Calculated properties

Formula  Symmetry  System  Theory  Remark  Result
polar orthorhombic HfO2 (space group 29) with cation-site Sc at 6.25% and compensating O vacancies on 1.56% of the O sublattice  -  single-domain (111) epitaxial film at 0% in-plane biaxial strain, single Hf30Sc2O63 SQS, 1 ∥ long axis, 3 ∥ polarization defined relative to the fluorite phase  DFT-PBEsol  not checked against measurements  elastic stiffness C44 85 GPa; elastic stiffness C55 85 GPa; elastic stiffness C66 122 GPa
O vacancy near the interface of amorphous HfO2 on single-layer WS2  -  3.2 Å into the amorphous HfO2 from interface 1, total charge +1, reaction: H in the O vacancy → the vacancy + H on a nearby anion  HISS  one path at one site in one model; not checked against measurements  barrier for the forward reaction 2.64 eV
gas-phase dissociative ionization e⁻ + SnMe3(Me-amd) → SnMe2(Me-amd) + CH3⁺ + 2 e⁻  -  Me-amd: N,N'-dimethylacetamidinato  B2GP-PLYP-D3(BJ)//ωB97X-D3(BJ)  not checked against measurements  thermochemical threshold Eth(0 K) 12.61 eV
amorphous SiO2 with 4.1 OH per nm²  -  C atom (in CH3; bonded to 3 H, and to Si of the surface) of reacted AlMe2(OiPr) (split into C4H10AlO (on O) and CH3 (on Si)), coverage 0.69 per nm²  PBEsol ΔSCF on r²SCAN+rVV10 geometries  not checked against measurements; one small patch, and a learned potential made the glass; the surface is metastable, as it has a lower form; other products may be lower  C 1s photoelectron binding-energy shift ΔEb, taking C bonded to 3 H and Al in gaseous Me2Al(O-i-Pr) as zero 0.49 eV
amorphous InGaZnO4  -  In atom (bonded to 4 O and 1 H; to 5 O without the defect; 1.97 Å from the defect) at an O vacancy holding one H (charge -1; as H on metal; the missing O was bonded to 1 In and 2 Zn; nearest metals Zn at 1.9 Å, In at 2.2 Å, Zn at 2.4 Å, Ga at 3.0 Å and Zn at 3.5 Å)  DFT (r2SCAN)  such values missed their lab check, which had only other elements; a learned potential made the glass; metals trap two of the electrons, and in HSE06 such forms are almost never as stable as charge +1  ¹¹⁵In quadrupole coupling C_Q (eQV_zz/h) -163 MHz; asymmetry parameter η of the electric field gradient tensor 0.63
C2 dissociation (C2* → 2 C*) over Ru(0001)  -  -  r²SCAN+rVV10//rev-vdW-DF2  the same calculation in rev-vdW-DF2 missed its lab check  Ea from the adsorbed reactant 1.17 eV
neutral Sn atom interacting with a neutral Hf atom in vacuum  -  lowest electronic state found, classical scattering, repulsive part of the potential, vs. center-of-mass energy  scalar-relativistic Hartree-Fock  not checked against measurements  elastic momentum-transfer cross section Qm at 100 eV 5.65 Å²; elastic momentum-transfer cross section Qm at 300 eV 3.57 Å²; elastic momentum-transfer cross section Qm at 1000 eV 2.03 Å²; elastic momentum-transfer cross section Qm at 3000 eV 1.15 Å²
CH3CHCH2(ads) → CH3CHCH(ads) + H(ads) on the Ir(111) surface  -  -  harmonic transition-state theory on RPBE//rev-vdW-DF2  -  log10 of the forward rate constant in s⁻¹ at 200 °C 10.0; log10 of the forward rate constant in s⁻¹ at 300 °C 10.5; log10 of the forward rate constant in s⁻¹ at 400 °C 10.8; log10(k_rev/s⁻¹) at 300 °C, per site at unit coverages 8.4; log10 of the fraction of gas-phase collisions with the surface that lead to reaction at 300 °C -4.4
monoclinic HZO  Pc  point defect Al_Zr, polar orthorhombic phase, Hf and Zr in alternate (001) planes, charge +1, spin 1, about C1 symmetry, nucleus: O with 1 Al at 1.93 Å, 2 Hf at 2.13 to 2.42 Å and 1 Zr at 2.32 Å, 2.7 Å from the atom with the most spin  hybrid DFT (HSE06)  a lower, rearranged state exists  isotropic ¹⁷O HFCC -2.28 MHz; anisotropic ¹⁷O hyperfine coupling constant b (A∥ = a + 2b) -3.39 MHz; net spin within the atom's Voronoi cell 0.038 electrons; net s-electron spin within the atom's projector augmented-wave sphere 0.001 electrons; Np↑ − Np↓ in the atom's PAW sphere 0.035 electrons
gas-phase dissociative attachment (e + AlCl3(PH3) → Cl + AlCl2(PH3)⁻, anion made up of weakly associated fragments)  -  -  B2GP-PLYP-D3(BJ)//ωB97X-D3(BJ)  not checked against measurements  thermochemical threshold Eth(0 K) 3.33 eV
fragmentation of gas-phase SbO2(OH)⁺ to OH⁺ and neutral SbO2  -  -  ωB97M-V//ωB97X-D3(BJ)  not checked against measurements  ΔE_diss(0 K) 4.83 eV
reaction 2/3 Al(CH3)3(g) + MoO2Br2(g) → Mo(s) + 2/3 AlBr3(g) + 2 CO(g) + 3 H2(g)  -  -  ωB97M(2) with measured sublimation enthalpies  the same calculation in ωB97M-V missed its lab check  heat of reaction at 298 K (ΔH) 1.10 eV
RhCl3 + HI → RhHCl3I (gas phase, oxidative addition)  -  -  ωB97X-D3(BJ)  a ground state's spin is unsure; a species has a lower, rearranged form  S(products) − S(reactants) at 298 K and 1 bar -128.4 J/(mol K); ΔZPE_rxn 8.9 kJ mol⁻¹
substrate-free HfO2 film with a thickness of 8 cation layers, cut parallel to the (101) plane of the polar Pca21 crystal  -  P ∥ c, 3 × (O → NH) per face, 36 Å² cell  one-shot HSE06 on r²SCAN+rVV10 orbitals and geometries  not checked against measurements; it may have no barrier to the lower form; sensitive to the arrangement of H; only metastable  IP − IP_bare (each from the bulk valence band edge and averaged over both faces) -0.88 eV
clean p(2×2)-reconstructed Ge(100) surface with asymmetric (buckled) dimers after uptake of 1.6 F atoms/nm²  -  periodic surface cell, 1.28 nm² in area  HSE06//r²SCAN+rVV10  r2SCAN+rVV10 missed its lab check on level shifts  modification-induced vacuum level shift, measured against the potential deep inside the slab 0.61 eV
gas-phase dissociative electron attachment e⁻ + SbMe → Sb⁻ + CH3  -  -  PBE0-D3(BJ)//ωB97X-D3(BJ)  not checked against measurements  thermochemical threshold Eth(0 K) 1.06 eV